LAK with a full core hole on r2SCAN geometries predicts that an O atom (neighbours Ga at 1.84 Å (which has 5 O), Ga at 1.89 Å (5 O), Zn at 1.94 Å (5 O)) in amorphous Ga-Zn oxide (Ga:Zn = 2:1) (defect-free, quenched sample 5, 1 eV broadening, energy scale calibrated to ZnO's measured peak) (remark: not checked against measurements; a learned potential made the glass) has an O K-edge absorption cross section at the 1st of 3 peaks of 1.38 Mb, a σ_peak (O K-edge, 2nd of 3 peaks) of 0.73 Mb and an oxygen K-edge X-ray absorption cross section at peak 3 of 3 of 0.48 Mb.
LAK with a full core hole on r2SCAN geometries gives an O atom (of a hydroxyl; neighbours In at 2.25 Å (which has 6 O), In at 2.27 Å (6 O), In at 2.28 Å (6 O); H at 0.983 Å; 0.98 Å from the defect) at interstitial H (charge +1; as a hydroxyl; nearest metals In at 2.8 Å, In at 2.9 Å, In at 2.9 Å, In at 3.0 Å and In at 3.0 Å) in amorphous In-Ga-Zn oxide (In:Ga:Zn = 10:1:1) (1 eV broadening, energy scale calibrated to ZnO's measured peak) (remark: not checked against measurements; a learned potential made the glass; includes a lasting rearrangement of the glass) an O K-edge absorption cross section at the 1st of 4 peaks of 0.89 Mb, a σ_peak (O K-edge, 2nd of 4 peaks) of 1.10 Mb, an oxygen K-edge X-ray absorption cross section at peak 3 of 4 of 0.90 Mb and an O K-edge XAS peak cross-section (peak 4 of 4) of 0.52 Mb.
LAK with a full core hole on r2SCAN geometries gives an O atom (neighbours Zn at 1.94 Å (which has 4 O), In at 2.17 Å (5 O), In at 2.23 Å (6 O), In at 2.29 Å (6 O)) in amorphous In-Ga-Zn oxide (In:Ga:Zn = 2:2:1) (defect-free, quenched sample 1, 1 eV broadening, energy scale calibrated to ZnO's measured peak) (remark: not checked against measurements; a learned potential made the glass) an O K-edge absorption cross section at the 1st of 3 peaks of 0.91 Mb, a σ_peak (O K-edge, 2nd of 3 peaks) of 0.76 Mb and an oxygen K-edge X-ray absorption cross section at peak 3 of 3 of 0.80 Mb.
r2SCAN with half a core hole predicts that an O atom (neighbours Ga at 1.79 Å (which has 4 O), Ga at 1.88 Å (5 O), Ga at 1.99 Å (5 O); 1.44 Å from the defect) at an O vacancy (charge +2; the missing O was bonded to 3 Ga; nearest metals Ga at 1.6 Å, Ga at 2.1 Å, Ga at 2.2 Å, Ga at 3.1 Å and Ga at 3.3 Å) in amorphous Ga2O3 (1 eV broadening, energy scale calibrated to ZnO's measured peak) (remark: not checked against measurements; a learned potential made the glass; includes a lasting rearrangement of the glass) has an O K-edge absorption cross section at the 1st of 4 peaks of 1.48 Mb, a σ_peak (O K-edge, 2nd of 4 peaks) of 0.98 Mb, an oxygen K-edge X-ray absorption cross section at peak 3 of 4 of 0.77 Mb and an O K-edge XAS peak cross-section (peak 4 of 4) of 0.53 Mb.